ScGaTe2H2 (Pmm2) / LDA / ΔEf -0.46 eV atom⁻¹
Pb3SSeTe (P3m1) / HSE06@PBE / calculated direct gap Eg,dir 0.628 eV